Computed values

Crystal; System; Functional; Remark; Result
rearranged form of bare monoclinic HfO2(001), then modified (O replaced by 2 Br: 2.8 per nm²); recoil ejection of HfBr2 from the surface, kick along the outward normal to the group HfBr2 as a whole with ligands that it shared with its neighbours, which has 3 Hf-O and 2 Br-Hf bonds to the surface and whose Hf lies 2.47 Å below the highest atom, 1.06 nm² cell at 0 K; r²SCAN+rVV10 on r²SCAN geometries; not checked against measurements; energy cost of removing a neutral HfBr2 group with both fragment and surface held rigid 15.40 eV
bare VN(100) surface; recoil ejection of N from the surface, nitrogen at a depth of 0.09 Å from the slab's highest atom, attached through 5 N–V bonds, recoiling perpendicularly outward, 0 K, 0.67 nm² cell; PBEsol on r²SCAN geometries; not checked against measurements; energy to remove a neutral N atom to infinity without relaxation 7.80 eV
S/Mo(100) at a coverage of 5.1 atoms/nm²; recoil ejection of Mo from the surface, 0 K, 0.79 nm² cell, Mo kicked outward along the normal, 9 Mo-Mo and 2 Mo-S bonds to the surface, 1.06 Å below the topmost atom; RPBE on r²SCAN geometries; the same calculation in r2SCAN missed its lab check on differences between elements' cohesive energies; energy to remove a neutral Mo atom to infinity without relaxation 6.24 eV
monolayer MoS2 with F substituting for S at 8.6 per nm²; recoil ejection of MoF from the surface, kick along the outward surface normal applied to MoF as a unit, bridging ligands included, 3 Mo-S, 2 Mo-F and 2 F-Mo surface bonds, Mo 1.90 Å beneath the topmost atom, 1.40 nm² supercell, T = 0 K; HSE06 on r²SCAN geometries; not checked against measurements; energy cost of removing a neutral MoF group with both fragment and surface held rigid 8.93 eV